DFT-r2SCAN predicts that Pd₃Pt₂In₄ in #12 has an unscreened free-carrier plasma energy ħω_p of 6.41 eV, a lowest of the three principal unscreened plasma energies of 5.48 eV, a lowest plasmon energy of 11.94 eV, a plasmonic quality factor −ε1/ε2 at 633 nm of 0.57, a solar absorptance αs (opaque) of 35 % and a visible light transmittance of a 10 nm film of 40 %.